DFT results

## monoclinic Bi1 Br1 Hg1 O2 [C2/c], temperature: 300, doping: 18
r2SCAN results
electron conductivity effective mass at n = 10¹⁸ cm⁻³ and 300 K: 0.45 m_0
Nv*K* at room temperature and an electron density of 10¹⁸/cm³: 1.1
n-type PF_max (best axis, 300 K, τ = 10 fs): 5.4 μW/(cm K²)
hole conductivity effective mass at p = 10¹⁸ cm⁻³ and 300 K: 1.28 m_0
p-type Fermi surface complexity factor Nv*K* (10¹⁸ cm⁻³, 300 K): 2.9
maximum p-type power factor along the best axis at room temperature (τ = 10 fs): 23.2 μW/(cm K²)